Simulation summary

CoMoGe₄ [Pmc2₁], (110) surface plane, 9.5 Å thin film by HISS (remark: doubtful: it includes the strain energy of another functional's geometry) => specific surface energy 1.41 J m⁻²
La₃NTeSe [P2₁/m], (010) surface plane, 6.3 Å thin film by HSE06 hybrid DFT => work function Φ 2.64 eV